DFT results

Calculations on AgRhSi2 (space group P21/m) with vdW-DF-cx yield a DOS within ~0.2 eV of E_F of 0.270 states/eV per atom.
Calculations on NbNi4Al (space group No. 216) with MS-PBEl yield a DOS within ~0.2 eV of E_F of 0.929 states/eV per atom.
With r2SCAN-L, we obtain for copper monotelluride (space group No. 129) a DOS within ~0.2 eV of E_F of 0.598 states/eV per atom and an avg. Fermi velocity v_F of 5.118 10⁵ m/s.
Calculations on Cu2GeP2 (space group No. 122) (at the lattice parameters of Cu2SiP2) with PBEsol+D3+SOC yield a DOS within ~0.2 eV of E_F of 0.042 states/eV per atom.
With r²SCAN, we obtain for Zr5N4 (space group R-3m) (at 10 GPa) a DOS within ~0.2 eV of E_F of 0.426 states/eV per atom.
Calculations on Pu2O2Se (space group No. 164) with TASK (remark: doubtful) yield a DOS within ~0.2 eV of E_F of 1.292 states/eV per atom and a near-E_F spin polarization of 100 %.
With PBEsol+SOC, we obtain for hexagonal Ni2In (space group No. 194) a DOS within ~0.2 eV of E_F of 0.693 states/eV per atom.
Calculations on Nb4InGaC2 (space group P-6m2) (-1.6% biaxial strain in the (0001) plane) with TM yield a DOS within ~0.2 eV of E_F of 0.431 states/eV per atom.